{"formula": "β-Si₃N₄(0001) covered with NH₂ (6.0 nm⁻²) and NH (6.0 nm⁻²)", "case": "band of the Si-I stretch of I bonded to Si (mixed with the skeletal bend at SiH2 bonded to I and N; one mode per cell) at the reacting site after the step N-H* + SiH2I2 → N-SiH2I* + HI, cell covering 1.5 square nanometres", "xc": "r2SCAN+rVV10", "remark": "the product may have lower forms", "mean length of the stretching bonds [Å]": 2.495, "Cartesian force constant between the bond's two atoms (along the bond) [eV/Å²]": 7.2}
{"formula": "La-doped ferroelectric orthorhombic HfO₂ (Pca2_1) with 12.5% of the cations substituted, the dopants clustered on neighboring sites and charge-compensating vacancies on 3.12% of the O sites", "case": "Hf₂₈La₄O₆₂ supercell, zero stress", "xc": "r2SCAN+rVV10", "remark": "not checked against measurements; the polar phase is strongly distorted", "lattice constant a [Å]": 5.248, "lattice constant b [Å]": 5.114, "lattice constant c [Å]": 5.166}
{"formula": "4H-SiC", "sg": "P63mc", "case": "B on C's site next to interstitial H, in its lowest form at each charge", "xc": "DFT-r2SCAN", "remark": "the pair may not be bound; its two charges lie on unlike sites or axes; not checked against measurements", "transition level above valence band (0/-2) [eV]": 2.44, "pressure coefficient of the transition level's height above the valence band (0/-2) [meV/GPa]": 6, "pressure coefficient of the transition level's depth below the conduction band (0/-2) [meV/GPa]": -4}
{"formula": "unsupported defect-free hexagonal BL SiO₂ carrying a single selenium atom", "case": "landing-site geometry", "xc": "RPBE-D3(0) on r2SCAN+rVV10 geometries", "net spin moment [μB]": 2}
{"formula": "CH₃NCH₂_ads → CH₃NCH_ads + H_ads on silicon-terminated NbSi₂(101̄2)", "xc": "optB88-vdW//rev-vdW-DF2", "remark": "not checked against measurements", "reaction energy (each species adsorbed separately) [eV]": -0.06}
{"formula": "amorphous Nb2O5", "case": "one Ar atom, at one cell's bottleneck, in a ring of 7 Nb and 7 O atoms, centred 1.86 Å from the nearest atom of the undisturbed glass, closest contact Ar to O 2.46 Å", "xc": "transition-state theory on r2SCAN+rVV10", "remark": "not checked against measurements; a learned potential made the glass; bonds of the glass change; uncertain by an order of magnitude or more; a real film may be far more permeable", "log10 of the permeability in mol/(m s Pa) (that cell's, dilute gas, 25 °C)": -53.4, "log10 of the permeability in mol/(m s Pa) (that cell's, dilute gas, 200 °C)": -39.0, "log10 of the permeability in mol/(m s Pa) (that cell's, dilute gas, 400 °C)": -31.6}
{"formula": "unsupported 6-cation-layer ZrO₂ (010) slab cleaved from the antipolar Pbca phase", "case": "hkl in the 10.1 × 5.3 × 5.1 Å cell setting, 2 H₂O/51 Å² adsorbed on each face", "xc": "r2SCAN+rVV10", "remark": "not checked against measurements; rough", "energy of a triplet state above the singlet [eV]": 4.4}
{"formula": "hydrogenated a-Si containing 10 atomic percent hydrogen (represented by H₁₂Si₁₀₈)", "case": "one H2 molecule, static geometry at the minimum-energy site of one simulation cell, centre 2.32 Å from the closest atom of the guest-free glass, closest contact H···H = 2.17 Å", "xc": "r2SCAN+rVV10", "remark": "a learned potential made the glass", "Bader charge of the molecule [e]": -0.03, "bond length in the molecule [Å]": 0.750, "largest displacement of an atom of the glass [Å]": 0.06, "strain energy of the glass [eV]": 0.01}
{"formula": "initially bare Al(111), after adsorbing 1.2 S per nm²", "case": "reaction H2S(g) → S(surface) + H2(g), 0.83 nm² cell", "xc": "r2SCAN+rVV10", "remark": "this method missed its lab check", "mean reaction energy (from zero up to this coverage) [eV]": -1.94}
{"formula": "the reaction CCHCHCHCCHCHC* → CHCHCHC* + CCHCHC* on Rh(111) precovered with 3.0 I per nm²", "case": "1.01 nm² cell", "xc": "RPBE//rev-vdW-DF2", "remark": "not checked against measurements", "reaction energy (each species adsorbed separately) [eV]": -0.38}
{"formula": "vacancy-compensated Ca-doped Pca2₁ ZrO₂, Ca on 3.12% of cation sites and vacancies on 1.56% of O sites", "case": "εxx = εyy = -1% referred to the polar phase's (001) plane, this phase's own lowest-energy orientation, one SQS realization, Zr₃₁CaO₆₃", "xc": "r2SCAN+rVV10", "effective coordination number of Ca": 5.9, "mean bond length of Ca [Å]": 2.289, "effective coordination number of Zr": 6.7, "mean bond length of Zr [Å]": 2.136, "effective coordination number of O": 3.4, "mean bond length of O [Å]": 2.137}
{"formula": "the reaction Mo((CH3)3CN)(N(CH3)2)2* → Mo(N(CH3)2)2* + (CH3)3CN* on Mo(321)", "xc": "harmonic transition-state theory on r2SCAN+rVV10//rev-vdW-DF2", "remark": "the same calculation in rev-vdW-DF2 missed its lab check on barriers", "log10 of the forward rate constant in s⁻¹ (200 °C)": 8.9, "log10 of the forward rate constant in s⁻¹ (300 °C)": 9.5, "log10 of the forward rate constant in s⁻¹ (400 °C)": 10.0, "log10 of the backward rate constant in s⁻¹ (300 °C, per site at unit coverages)": 1.0}